a-InGaO (In:Ga = 1:5), O atom (bonded to 3 Ga; 2.59 Å from the defect) at an O vacancy holding one H (charge -1; as H on metal; the missing O was bonded to 3 Ga; nearest metals Ga at 1.4 Å, Ga at 1.9 Å, Ga at 2.0 Å, Ga at 3.2 Å and Ga at 3.5 Å) / LAK on r2SCAN geometries (remark: such values missed their lab check; a learned potential made the glass; metals trap two of the electrons, and in HSE06 such forms are almost never as stable as charge +1) / C_Q(¹⁷O): 5.98 MHz
amorphous In-Ga-Zn oxide (In:Ga:Zn = 3:2:1), O atom (bonded to 3 In and 1 Zn; 3.25 Å from the defect) at an O vacancy (charge 0; the missing O was bonded to 1 In, 1 Ga and 1 Zn; nearest metals Zn at 1.6 Å, Ga at 1.6 Å, In at 2.2 Å, Ga at 3.2 Å and Ga at 3.7 Å) / r2SCAN (remark: such values missed their lab check; a learned potential made the glass; the sign means little, as η is near 1) / C_Q(¹⁷O): -2.56 MHz / quadrupolar asymmetry parameter η_Q: 0.90
a-InZnO (In:Zn = 1:1), O atom (bonded to 2 In and 2 Zn at 1.97 to 2.24 Å), defect-free quenched configuration #6 / HSE06 on r2SCAN geometries (remark: such values missed their lab check; a learned potential made the glass) / C_Q(¹⁷O): 3.41 MHz
amorphous InGaZnO_x (In/Ga/Zn molar ratio 1/1/2), O atom (bonded to 1 Ga and 2 Zn; 3.16 Å from the defect) at an O vacancy (charge +2; the missing O was bonded to 1 In, 1 Ga and 1 Zn; nearest metals In at 2.2 Å, Ga at 2.3 Å, Zn at 2.4 Å, Zn at 3.2 Å and Zn at 3.3 Å) / r2SCAN (remark: such values missed their lab check; a learned potential made the glass) / C_Q(¹⁷O): 5.75 MHz / quadrupolar asymmetry parameter η_Q: 0.58
amorphous In-Ga oxide (In:Ga = 3:1), O atom (bonded to 1 In and 2 Ga; 2.88 Å from the defect) at an O vacancy holding two H (charge 0; as two H on metals; the missing O was bonded to 2 In and 2 Ga; nearest metals Ga at 1.8 Å, In at 2.3 Å, Ga at 2.5 Å, In at 2.6 Å and Ga at 3.5 Å) / LAK on r2SCAN geometries (remark: such values missed their lab check; a learned potential made the glass) / C_Q(¹⁷O): 3.41 MHz
amorphous InGaZnO_x (In/Ga/Zn molar ratio 2/3/1), O atom (bonded to 1 In and 2 Ga; 2.38 Å from the defect) at an O vacancy (charge 0; the missing O was bonded to 2 In, 1 Ga and 1 Zn; nearest metals Zn at 1.4 Å, In at 1.8 Å, In at 2.3 Å, Ga at 2.7 Å and Ga at 3.8 Å) / LAK on r2SCAN geometries (remark: such values missed their lab check; a learned potential made the glass) / C_Q(¹⁷O): 5.31 MHz
a-InZnO (In:Zn = 1:5), O atom (bonded to 1 In and 3 Zn; 2.99 Å from the defect) at an O vacancy holding one H (charge -1; as H on metal; the missing O was bonded to 1 In and 3 Zn; nearest metals Zn at 1.7 Å, Zn at 1.9 Å, In at 2.1 Å, Zn at 2.6 Å and Zn at 2.9 Å) / LAK on r2SCAN geometries (remark: such values missed their lab check; a learned potential made the glass; it may ionize in a larger cell; metals trap two of the electrons, and in HSE06 such forms are almost never as stable as charge +1) / C_Q(¹⁷O): 2.49 MHz
a-InZnO (In:Zn = 2:1), O atom (bonded to 4 In at 2.19 to 2.28 Å), defect-free quenched configuration #6 / HSE06 on r2SCAN geometries (remark: such values missed their lab check; a learned potential made the glass) / C_Q(¹⁷O): 1.79 MHz